{"formula": "orthorhombic F₅GaMg", "sg": "C222₁, No. 20", "case": "magnesium-on-gallium antisite defect (Mg_{Ga}), in the growth that favours it most", "xc": "r2SCAN with HSE06 band edges", "remark": "further charges may be stable", "defect formation energy with EF halfway between the VBM and CBM [eV]": -0.04}
{"formula": "rhombohedral Ba₃IrMgO₆", "sg": "R3̄c, No. 167", "case": "iridium-193 Mössbauer spectra", "xc": "r2SCAN", "Ir quadrupole splitting [mm/s]": -4.02, "EFG Vzz (Ir) [×10²¹ V/m²]": -25.6, "Ir-site field-gradient asymmetry parameter": 0.33}
{"formula": "orthorhombic IrPtTaV", "sg": "Pmmm, No. 47", "xc": "r2SCAN", "EFG Vzz (Ta) [×10²¹ V/m²]": 4.86, "Ta-site field-gradient asymmetry parameter": 0.76, "absolute value of eQV_zz/h at the tantalum nucleus [MHz]": 373, "V-site field-gradient asymmetry parameter": 0.41}
{"formula": "BeAs2", "sg": "P21/c", "xc": "HSE06 with spin–orbit coupling", "σ/τ at zero doping and T = 600 K [×10¹⁸ per Ω m s]": 1.8e-05}
{"formula": "orthorhombic Ca₃H₂Pb", "sg": "Cmcm, No. 63", "xc": "r2SCAN with spin–orbit coupling", "remark": "The undoped crystal's own electrons and holes change the coefficient by 10 μV/K or more up to 10¹⁸ per cm³ at 300 K, up to 10¹⁹ at 600 K and up to 10¹⁹ at 900 K, and the second set's often at heavier doping and lower temperature too. Those values hang on the gap, and on giving electrons and holes the same relaxation time. r2SCAN usually makes a gap too narrow. HSE06 gives these bands a gap of 0.26 eV", "S_undoped(300 K) with DOS scattering [μV K⁻¹]": -155, "S_undoped(600 K) with DOS scattering [μV K⁻¹]": -139, "S_undoped(900 K) with DOS scattering [μV K⁻¹]": -137}
{"formula": "monoclinic MnO₆RhSb", "sg": "C2/c, No. 15", "xc": "r2SCAN+U", "EFG Vzz (Sb) [×10²¹ V/m²]": 5.72, "Sb-site field-gradient asymmetry parameter": 0.41, "absolute value of eQV_zz/h at the antimony nucleus [MHz]": 75.2, "highest nuclear quadrupole resonance frequency of antimony [MHz]": 21.9}
{"formula": "CaZrNi10", "sg": "Pmmm", "xc": "r2SCAN with spin–orbit coupling", "Zr orbital moment for magnetization along the c axis [μB]": -0.007}
{"formula": "monoclinic AuCLa₃", "sg": "C2/m, No. 12", "xc": "r2SCAN", "plasma frequency ωp [eV]": 1.69, "Fermi velocity vF (rms) [×10⁵ m/s]": 2.07, "ρ0 × λ [×10⁻¹⁶ Ω m²]": 38.6, "minimum unscreened plasma frequency [eV]": 1.55, "largest principal value of ωp [eV]": 1.79, "ρλ along the most favorable axis [×10⁻¹⁶ Ω m²]": 35.0}
{"formula": "gallium-antimony-selenium glass (11 at.% Ga, 7 at.% Sb and 82 at.% Se)", "xc": "r2SCAN with HSE06's shift", "theoretical Tauc band gap [eV]": 1.371, "n(1550 nm)": 2.785}
{"formula": "quadruple perovskite Cu₃Fe₄LaO₁₂", "case": "at 300 K", "xc": "r2SCAN+U", "median mean free path of heat carriers [nm]": 99, "median relaxation time of heat-carrying phonons [ps]": 27}
{"formula": "triclinic C₂₆H₂₆N₂O₃S", "sg": "P1, No. 1", "xc": "r2SCAN+rVV10 shifted to the HSE06 gap", "refractive index n (λ = 589 nm)": 2.65}
{"formula": "Ca2YAu2", "sg": "P4/mbm", "xc": "r2SCAN", "EFG Vzz (Au) [×10²¹ V/m²]": -8.48, "Au-site field-gradient asymmetry parameter": 0.69, "absolute value of eQV_zz/h at the gold nucleus [MHz]": 112, "highest nuclear quadrupole resonance frequency of gold [MHz]": 60.4}
{"formula": "hexagonal AlN₃Ti₄", "sg": "P6₃/mmc, No. 194", "xc": "r2SCAN with spin–orbit coupling", "remark": "The undoped crystal's own electrons and holes change the coefficient by 10 μV/K or more up to 10²¹ per cm³ at 300 K, up to 10²¹ at 600 K and up to 10²¹ at 900 K, and the second set's often at heavier doping and lower temperature too. Those values, of which some even have their sign reversed, hang on the overlap, and on giving electrons and holes the same relaxation time. r2SCAN can close a real gap. HSE06 gives these bands no gap", "intrinsic thermopower at 300 K [μV K⁻¹]": -8}
{"formula": "triclinic AuGaSb", "sg": "P1̄, No. 2", "case": "gold-197 Mössbauer spectra", "xc": "r2SCAN", "Au quadrupole splitting [mm/s]": -1.57, "EFG Vzz (Au) [×10²¹ V/m²]": -13.0, "Au-site field-gradient asymmetry parameter": 0.93}
{"formula": "monoclinic In₅Pt₂Sc₄", "sg": "P2/m, No. 10", "xc": "r2SCAN", "EFG Vzz (Pt) [×10²¹ V/m²]": 32.0, "Pt-site field-gradient asymmetry parameter": 0.51}
{"formula": "PdPt2In4", "sg": "R-3m", "xc": "r2SCAN", "EFG Vzz (Pt) [×10²¹ V/m²]": -22.5, "Pt-site field-gradient asymmetry parameter": 0.00}
{"formula": "monoclinic IrSn₃Sr₃", "sg": "C2/m, No. 12", "case": "iridium-193 Mössbauer spectra", "xc": "r2SCAN", "Ir quadrupole splitting [mm/s]": 2.44, "EFG Vzz (Ir) [×10²¹ V/m²]": 15.7, "Ir-site field-gradient asymmetry parameter": 0.23}
{"formula": "monoclinic Co₂GeSc₂", "sg": "C2/c, No. 15", "xc": "r2SCAN with spin–orbit coupling", "m_orb(Sc) for M ∥ [1 0 −0.38] [μB]": -0.003, "m_orb(Co) for M ∥ [1 0 −0.38] [μB]": 0.048}
{"formula": "AgMgIrCl6", "sg": "P-31c", "xc": "r2SCAN", "EFG Vzz (Ir) [×10²¹ V/m²]": -0.33, "Ir-site field-gradient asymmetry parameter": 0.00, "absolute value of eQV_zz/h at the iridium nucleus [MHz]": 6.51, "highest nuclear quadrupole resonance frequency of iridium [MHz]": 3.25}
{"formula": "monoclinic Ga₃IrY₃", "sg": "C2/m, No. 12", "xc": "r2SCAN", "EFG Vzz (Ir) [×10²¹ V/m²]": -20.7, "Ir-site field-gradient asymmetry parameter": 0.57, "absolute value of eQV_zz/h at the iridium nucleus [MHz]": 408, "highest nuclear quadrupole resonance frequency of iridium [MHz]": 215}
{"formula": "MnGa2", "sg": "P4/mmm", "xc": "r2SCAN with spin–orbit coupling", "MCA constant [MJ/m³]": -0.76, "magneto-crystalline anisotropy energy E_MCA [meV per magnetic atom]": -0.23}
{"formula": "K8Br4Cl3", "sg": "C2/m", "xc": "r2SCAN+rVV10", "average electron effective mass [m0]": 0.96}
{"formula": "MoCoP", "sg": "Pnma", "xc": "r2SCAN with spin–orbit coupling", "magneto-crystalline anisotropy energy E_MCA [meV per magnetic atom]": 0.023}
{"formula": "hexagonal In₃IrLa₃Sn₂", "sg": "P6̄2m, No. 189", "xc": "r2SCAN", "absolute value of eQV_zz/h at the iridium nucleus [MHz]": 138, "highest nuclear quadrupole resonance frequency of iridium [MHz]": 69.0}
{"formula": "trigonal Cl₆HgKSc", "sg": "P3̄1c, No. 163", "xc": "r2SCAN+rVV10", "absolute value of eQV_zz/h at the mercury nucleus [MHz]": 21.8, "highest nuclear quadrupole resonance frequency of mercury [MHz]": 10.9}
{"formula": "orthorhombic NPdTi₃", "sg": "Imma, No. 74", "xc": "r2SCAN", "stiffness coefficient c55 [GPa]": 50.7}
{"formula": "rutile HfO₂", "case": "niobium on the hafnium site (Nb_{Hf}), in the growth that favours it most", "xc": "r2SCAN with HSE06 band edges", "defect formation energy with EF halfway between the VBM and CBM [eV]": -0.50}
{"formula": "CdSb-type SbZn", "measured": "formation enthalpy = -3.6 kcal/mol (298 K)", "xc": "optB88-vdW", "formation energy [eV atom⁻¹]": -0.04}
{"formula": "GeO₂ glass", "case": "carbon interstitial (Cᵢ)", "xc": "HSE06", "remark": "this method missed its lab check; a learned potential made the glass; often inside a band", "1σ site-to-site variation in the vertical trap level above EV, charge state change +1 to +2 [eV]": 0.07}
{"formula": "ZrP2", "sg": "Pnma", "xc": "r2SCAN with spin–orbit coupling", "remark": "The undoped crystal's own electrons and holes change the coefficient by 10 μV/K or more up to 10²¹ per cm³ at 300 K, up to 10²¹ at 600 K and up to 10²¹ at 900 K, and the second set's often at heavier doping and lower temperature too. Those values, of which some even have their sign reversed, hang on the overlap, and on giving electrons and holes the same relaxation time. r2SCAN can close a real gap. HSE06 gives these bands no gap", "intrinsic c-axis thermopower at 600 K [μV K⁻¹]": -20}
{"formula": "orthorhombic S₂Sr₃Te", "sg": "Immm, No. 71", "case": "interstitial tellurium (Teᵢ), in the growth that favours it most", "xc": "r2SCAN+rVV10 with HSE06 band edges", "defect formation energy with EF halfway between the VBM and CBM [eV]": 2.24}
{"formula": "DyNbO4", "sg": "I41/a", "case": "V on Nb's site, in the growth that favours it most", "xc": "r2SCAN with HSE06 band edges", "remark": "further charges may be stable", "E_f(q = 0, EF = E_VBM) [eV]": 0.30, "E_f(q = -1, EF = E_VBM) [eV]": 4.22, "E_f(q = -2, EF = E_VBM) [eV]": 8.42}